DFT results

| formula | system | functional | remark | result |
|---|---|---|---|---|
| non-crystalline InGaZnO<sub>4</sub> formed by cooling at 3 kelvin per picosecond | O atom (bonded to 1 In and 3 Ga at 1.85 to 2.49 Å), defect-free quenched configuration #4 | HSE06 on r2SCAN geometries | such values missed their lab check; a learned potential made the glass | quadrupole coupling C_Q of ¹⁷O 3.63 MHz |
| amorphous In-Ga-Zn oxide (In:Ga:Zn = 4:1:1) | O atom (bonded to 3 In at 2.04 to 2.10 Å), defect-free, quenched sample 3 | DFT (r2SCAN) | such values missed their lab check; a learned potential made the glass | quadrupole coupling C_Q of ¹⁷O 4.92 MHz; field-gradient asymmetry η 0.36 |